{"compound": "rhombohedral CuCoF₆", "space_group": "R3̄", "system": "iron substitutional on cobalt, 1 in every 4 substituted", "method": "r²SCAN+rVV10", "remark": "doubtful: it includes the strain energy of another functional's geometry", "ΔE_sub [eV]": -2.80}
{"compound": "monoclinic ordered Mg₀.₅Zn₀.₅S₀.₅Se₀.₅", "space_group": "Cm", "system": "lithium substitutional on zinc (next to 1 S and 3 Se), 1 in every 8 substituted", "method": "PBEsol", "ΔE_sub [eV]": 0.48}
{"compound": "monoclinic ordered Rb₁.₅K₀.₅AgSb", "space_group": "Pm", "system": "sodium substitutional on potassium, 1 in every 4 substituted", "method": "r2SCAN", "ΔE_sub [eV]": 0.32}
{"compound": "tetragonal InCu₂Pd", "space_group": "P4/mmm", "system": "platinum substitutional on copper, 1 in every 16 substituted", "method": "r2SCAN", "ΔE_sub [eV]": -0.82}
{"compound": "monoclinic SnSrGeO₅", "space_group": "C2/c", "system": "antimony substitutional on tin, 1 in every 4 substituted", "method": "PBEsol", "ΔE_sub [eV]": 1.77}
{"compound": "AgTl3Te2", "space_group": "P21/c", "system": "Pb substituting for Tl (12-fold site), 1 in 12", "method": "HSE06", "ΔE_sub [eV]": 0.78}
{"compound": "Z phase (CrNbN)", "system": "cobalt substitutional on chromium, 1 in every 8 substituted", "method": "PBEsol", "ΔE_sub [eV]": 0.94}
{"compound": "AlB2-type scandium diboride", "system": "vanadium substitutional on scandium, 1 in every 8 substituted", "method": "r2SCAN", "ΔE_sub [eV]": 0.35}
{"compound": "trigonal Sn₄CuAu₃", "space_group": "P3̄m1", "system": "indium substitutional on tin (site 1 of 4), 1 in every 24 substituted", "method": "HSE06", "ΔE_sub [eV]": -0.19}
{"compound": "L12 Pd3Sn", "space_group": "Pm-3m", "system": "Mo substituting for Sn, 1 in 8", "method": "PBEsol", "ΔE_sub [eV]": 2.28}
{"compound": "tetragonal ordered AgGa₀.₅Al₀.₅O₂", "space_group": "I4̄", "system": "zinc substitutional on gallium, 1 in every 4 substituted", "method": "PBEsol", "ΔE_sub [eV]": 2.41}
{"compound": "β-zinc diphosphide", "system": "gold substitutional on zinc (site 2 of 2), 1 in every 16 substituted", "method": "PBEsol", "remark": "doubtful", "ΔE_sub [eV]": 0.72}